Calculated properties

At the HSE06 level, Zr<sub>3</sub>N<sub>2</sub>S (P6<sub>3</sub>/mmc) shows a density of states within about 0.4 eV of the Fermi level of 0.217 states/eV per atom. According to HSE06, AgCu<sub>3</sub>Zn<sub>4</sub> (P4/mmm) has a density of states within about 0.4 eV of the Fermi level of 0.207 states/eV per atom. At the mBEEF level, a neutral Al vacancy defect in MgHfAl<sub>2</sub> (P4/mmm) (periodic cell with 32 atoms) shows a density of states within about 0.4 eV of the Fermi level of 0.327 states/eV per atom. At the r2SCAN level, a neutral Zn vacancy defect (site 3 of 3) in La<sub>2</sub>CuZn<sub>4</sub>Al<sub>3</sub> (P-4m2) (periodic cell with 30 atoms) shows a density of states within about 0.4 eV of the Fermi level of 0.486 states/eV per atom.